Simulation summary

Q: What does DFT-LDA give for the (100) face of orthorhombic Ba3Al2GeSi [Imm2] (10.7-Å-thick slab)?
A: The vacuum work function is 2.44 eV.

Q: What does HSE06 hybrid DFT give for a (100) film of Mg4Pt2Ga3 (about 14 Å thick (on the ordered crystal's own axes), with In for the outermost Mg)?
A: The vacuum work function is 4.27 eV.

Task: estimate the HSE06 hybrid DFT result for the (100) face of tetragonal YZn2Ga2 [P4/nmm] (4.1-Å-thick slab) (remark: doubtful).
Answer: vacuum work function 3.97 eV

Task: estimate the r2SCAN meta-GGA result for the (010) face of monoclinic Sc5TiAs6 [C2/m] (17.0-Å-thick slab).
Answer: vacuum work function 3.80 eV